First-principles data

r²SCAN + a Boltzmann size-effect model predicts that Co2MoB4 (Immm) ((001) top surface, current along [100], single crystal with fully diffuse surfaces) (remark: not checked against measurements; its bulk resistivity comes from a calculation that missed its lab check) has a thin-film resistivity at 295 K and 5 nm thickness of 21.0 μΩ-cm, a thin-film resistivity at 295 K and 10 nm thickness of 16.3 μΩ-cm and a thin-film resistivity at 295 K and 20 nm thickness of 13.5 μΩ-cm. r²SCAN + a Boltzmann size-effect model predicts that GaPtSc (Pnma) ((011) top surface, current along [100], single crystal with fully diffuse surfaces) (remark: not checked against measurements; its bulk resistivity comes from a calculation that missed its lab check) has a thin-film resistivity at 295 K and 5 nm thickness of 29.1 μΩ-cm, a thin-film resistivity at 295 K and 10 nm thickness of 25.4 μΩ-cm and a thin-film resistivity at 295 K and 20 nm thickness of 23.6 μΩ-cm.